Calculated properties

[r²SCAN] H4MnV in #123: cell volume per atom = 7 A^3/atom
[r2SCAN+rVV10] spinel Al2MgSe4: cell volume per atom = 22 A^3/atom
[r²SCAN] CaNi5 in #191: cell volume per atom = 13 A^3/atom
[r²SCAN] InTaV2 in #216: cell volume per atom = 17 A^3/atom